Computed values

With r2SCAN molecular dynamics, we obtain for the recoil ejection of Cu from the surface of clean Cu(111) surface after addition of 6.1 O/nm² (kick along the outward normal to the Cu atom, which has 9 Cu-Cu and 1 Cu-O bonds to the surface and lies 1.13 Å below the highest atom, 0.66 nm² cell at 0 K, one trajectory after a recoil of 7.139 eV) a highest force resisting the escape of Cu from the surface of 2.09 eV/Å, an outward normal displacement of Cu at peak force of 3.68 Å, an ejection angle from the surface normal as the Cu clears the surface of 34 °, a lateral kinetic energy of the Cu atom as it clears the surface of 0.26 eV, a slab KE as Cu clears the surface of 0.51 eV and a maximum substrate atom displacement at the moment of Cu escape of 0.81 Å.